Simulation summary

## rhombohedral InGaTe2 in R-3m
PBE+D3(BJ) results
electronic DOS in a window of about ±0.4 eV centered on the Fermi energy: 0.402 states/eV per atom

## NbMoS4 in P-3m1, As substituting for S (site 4 of 4), 4.17% As
PBE+D3(BJ) results
remark: doubtful
electronic DOS in a window of about ±0.4 eV centered on the Fermi energy: 0.447 states/eV per atom

## trigonal Sn2GeSi in P3m1, Sn-site Bi (Bi_Sn) (next to 4 Sn), 25% Bi doping
r2SCAN results
electronic DOS in a window of about ±0.4 eV centered on the Fermi energy: 0.335 states/eV per atom

## hexagonal TaB2, neutral H interstitial defect (H_i), (0001)-oriented, in-plane biaxial strain of +0.75%, supercell size 24 atoms
PBE results
electronic DOS in a window of about ±0.4 eV centered on the Fermi energy: 0.319 states/eV per atom